First-principles data

Formula & Symmetry & Case & Method & Remark & Result \\
\hline
rutile SnO2 & P42/mnm & Ga on Sn's site, charge +1, no free-carrier scattering, 1e20 defects/cm³, averaged over directions & HSE06 (partly with r2SCAN force constants) + T-matrix and Boltzmann transport & the same calculation in r2SCAN missed its lab check on dopants that give free carriers; the defect's scattering is probably a little low & κ$_{lat}$ at 300 K with the defect modeled as a pure force-constant perturbation 30.6 W m⁻¹ K⁻¹ \\
gas-phase reaction Al(CH$_{3}$)$_{2}$Cl + H$_{2}$O$_{2}$ → Al(CH$_{3}$)(OOH)Cl + CH$_{4}$ & - & - & transition-state theory with Eckart tunneling on PW6B95-D3(BJ)//ωB97X-D3(BJ) & the same calculation in ωB97M-V missed its lab check on rates & log10 k$_{HPL}$ at 100 °C (k in cm³/molecule/s) -14.7; log10 k$_{HPL}$ at 200 °C (k in cm³/molecule/s) -14.6; log10 k$_{HPL}$ at 300 °C (k in cm³/molecule/s) -14.5; log10 k$_{HPL}$ at 400 °C (k in cm³/molecule/s) -14.4 \\
pristine (010) facet of Pnma NiSi (smallest lattice constant b) & - & surface Ni atom (bonded to 4 Si, and to C and Zn of the adsorbate; 0.3 Å above the adsorbate-free surface's top heavy atom) beside intact adsorbed ZnEt2, coverage 0.44 per nm² & r2SCAN on r2SCAN+rVV10 geometries & the thin slab distorts; the surface is metastable, as it has a lower form; at best metastable, as a reacted form is lower & Bader effective charge of nickel in the ground state -0.32 e; net Bader charge of the core-ionized nickel atom, core-hole charge included 0.02 e \\
β-Si3N4 & P63/m & Re on Si's site, charge +2, spin 1/2, about Cs symmetry, nucleus: N with 2 Si at 1.79 Å and 1 Re at 1.87 Å, 1.87 Å from the atom with the most spin & DFT-HSE06 & - & principal component of A(¹⁴N) with the smallest absolute value -4.29 MHz; nitrogen-14 hyperfine interaction tensor eigenvalue with the middle absolute value -4.47 MHz; largest-magnitude principal value of the ¹⁴N hyperfine tensor 23.4 MHz; part of the ¹⁴N hyperfine constant a$_{iso}$ due to core-electron spin polarization -8.82 MHz \\
amorphous gallium zinc oxide with an atomic Ga:Zn ratio of 1:5 & - & Zn atom (bonded to 4 O; 2.46 Å from the defect) at interstitial H (charge +1; as a hydroxyl; nearest metals Zn at 2.3 Å, Zn at 2.5 Å, Zn at 2.5 Å, Zn at 2.6 Å and Zn at 2.7 Å) & HSE06 on r2SCAN geometries & such values missed their lab check; a learned potential made the glass & ⁶⁷Zn NMR quadrupolar coupling parameter C_Q -27.9 MHz \\
bare Si(111)-(2×2) surface with adatoms & - & reaction H2Se(g) → SeH* + H* (dissociative adsorption; SeH goes to the Si adatom and H to the Si rest atom) at an adatom and the nearest rest atom (bare Si and bare Si), 1.54 nm² cell & HSE06-D3(BJ)//r2SCAN+rVV10 & not checked against measurements & energy change on going from the separated reactants to the product -2.56 eV \\
reaction HCOOH* → HCO* + OH* on Rh(211) precovered with 1.7 (MeCp) per nm² & - & 1.78 nm² cell & optB88-vdW//rev-vdW-DF2 & not checked against measurements; the layer rearranges into a lower form than its reference; the layer has a lower arrangement that the search missed & reaction energy E$_{rxn}$, non-interacting separate adsorbates -0.59 eV \\
AlN & - & Be–B complex (BeAl–BAl), in its lowest form at each charge & DFT-HSE06 & not checked against measurements & V$_{rel}$ (q = -1, E$_{F}$ = VBM) -13.9 Å3; relaxation volume in charge state -1 with the Fermi level at the conduction band minimum -20.9 Å3; dE_f/dε_∥ ((001) biaxial strain, tension positive, charge state -1, E$_{F}$ = E$_{VBM}$) 169 meV/%; strain sensitivity of the defect formation energy under [100] uniaxial tensile stress, signed minimum over orientations (q = -1, Fermi level at VBM) 52 meV/%; formation energy change per unit tensile strain under [100] uniaxial stress, highest value over orientations, q = -1, E$_{F}$ at the valence band maximum 69 meV/% \\
the aqueous oxidation of the Ge-Ge bond of Ge(GeH3)3-GeH3 (a cluster model of germanium) by H2O2 with HCl & - & 3 further explicit waters, etchant at 1 mol/L, its parts already together, one-step oxidation & r2SCAN-D4/SMD//B3LYP-D4 & this method missed its lab check & relative Gibbs energy of the pre-reactive complex (25 °C, separated reactants as zero) 24.3 kJ/mol; TS free energy vs. isolated reactants (2 new Ge-O bonds, Ge-Ge and O-O cleaved) at 25 °C 93.4 kJ/mol; product-complex free energy at 25 °C, referenced to the free reactants -321.5 kJ/mol \\
a-InGaZnO$_{4}$ terminated by OH at an areal density of 6.9 nm⁻² & - & band of the rock of SiH2 bonded to two O (mixed with the skeletal bend at SiH2 bonded to two O; one mode per cell) at the reacting site after the step O-H* + O-SiH2(NHtBu)* → (O)2SiH2* + tBuNH2 (earlier: SiH2(NHtBu)2 binds at O-H and loses NHtBu as tBuNH2), 1.2 nm² cell & rev-vdW-DF2 & such values missed their lab check in r2SCAN+rVV10; one small patch, and a learned potential made the glass; the product may have lower forms & harmonic wavenumber 665 cm-1 \\
amorphous indium zinc oxide with an atomic In:Zn ratio of 5:1 & - & O atom (bonded to 4 In; 2.75 Å from the defect) at an O vacancy (charge +2; the missing O was bonded to 2 In and 1 Zn; nearest metals Zn at 2.3 Å, In at 2.5 Å, In at 2.9 Å, Zn at 3.2 Å and In at 3.2 Å) & DFT-r2SCAN & not checked against measurements; a learned potential made the glass; without the cell's charged background, about 0.2 eV higher per unit of positive charge; with the core hole its sign may differ & initial-state contribution to the O 1s binding energy shift from the average over O atoms in the defect-free film 0.19 eV; ΔE$_{B}$(O 1s, initial state) with respect to the same site in the defect-free cell 0.13 eV \\
clean Ag(111) & - & N atom (in H3N2; bonded to 2 H and N, and to Ag of the surface) of the adsorbed product of the step N2H4 → NHNH2* + H* (N2H4 dissociates at a bond to H), coverage 0.87 per nm² & r2SCAN+rVV10 & the product may have lower forms & N–H bond length 1.02 Å; interatomic distance between bonded N atoms 1.45 Å; N–Ag bond length to the surface 2.33 Å; height above the topmost non-hydrogen atom of the adsorbate-free surface 2.1 Å \\